pseudomorphic Os on O-terminated TiN(111) (1 ML O at the next N positions); RPBE (remark: the same calculation in r2SCAN+rVV10 missed its lab check on wetting; an idealized termination); energy per atom to add monolayer 1 from the unstrained bulk metal (negative if it wets): 3.35 eV; energy per atom to add monolayer 2 from the unstrained bulk metal: -0.52 eV; energy per atom to add monolayer 3 from the unstrained bulk metal: 0.23 eV; change in surface energy from the first monolayer, against the bulk metal: 6.94 J/m²; binding energy per atom of the first monolayer against free atoms (positive if bound): 4.25 eV
alpha-quartz SiO2 in P3221, Ga on Si's site next to P on Si's site, charge -1, spin 1/2, about C1 symmetry, nucleus: O with 1 P at 1.54 Å and 1 Ga at 1.83 Å, 1.54 Å from the atom with the most spin; r2SCAN on HSE06 geometries (remark: this charge is never the stable one); quadrupole coupling eQVzz/h of ¹⁷O: -6.99 MHz; net spin on the atom (in its Voronoi cell): 0.034 electrons
gas-phase reaction Rh(hfac)(C2H4)2 → Rh(C2H4)2 + hfac, hfac: hexafluoroacetylacetonato; a collision-limit estimate on ωB97M-V//PBE0-D3(BJ) (remark: not checked against measurements; unsure, as CCSD(T) disagrees); log10 of an upper bound on the high-pressure rate constant in s⁻¹ (200 °C): -21.1; log10 of an upper bound on the high-pressure rate constant in s⁻¹ (300 °C): -13.6; log10 of an upper bound on the high-pressure rate constant in s⁻¹ (400 °C): -8.4
AlCl₂⁺ + NiPr₂ + 2e⁻ channel in electron ionization of gas-phase AlCl₂(NiPr₂); PBE0-D3(BJ)//ωB97X-D3(BJ) (remark: not checked against measurements); thermochemical threshold energy at 0 K: 11.67 eV